Calculated properties

We ran DFT (r2SCAN) on an O atom (bonded to 1 In, 2 Ga and 1 Zn; 3.68 Å from the defect) at interstitial H (charge -1; as a hydroxyl; nearest metals Ga at 2.4 Å, Ga at 2.5 Å, Zn at 2.5 Å, Zn at 2.7 Å and In at 2.9 Å) in low-density amorphous InGaZnO$_{4}$ (5.53 g/cm³) (remark: such values missed their lab check; a learned potential made the glass; metals trap two of the electrons, and in HSE06 such forms are almost never as stable as charge +1; includes a lasting rearrangement of the glass) and found that its quadrupole coupling C_Q of ¹⁷O is 1.85 MHz and its field-gradient asymmetry η is 0.11.